Simulation summary

Calculations on the reaction Ru(tmm)(CO)3 → Ru(tmm)(CO)2* + CO* (Ru(tmm)(CO)3 = tricarbonyl(trimethylenemethane)ruthenium) at a full inhibitor layer of diethyl sulfide (bound by Et2S → C2H5S* + C2H5*; 2.5 per nm²) on bare Ru(0001) (1.57 nm² cell) with r2SCAN+rVV10 (remark: the inhibitors move aside, over an unknown barrier) yield a reacting Ru-C distance at the transition state (shorter of two) of 2.49 Å, a longer reacting Ru-C distance at the transition state of 2.72 Å and a r‡(Ru–Ru) of the reacting pair of 2.73 Å.